Computed values

rev-vdW-DF2 run on SiH3(NMe2) adsorbed on Ir(111), with a quarter layer of O in fcc hollows (2×2), coverage 0.98 per nm², intact (remark: at best metastable, as a reacted form is lower in r2SCAN+rVV10) finished: length of the shortest adsorbate-to-surface N-Ir bond = 2.31 angstrom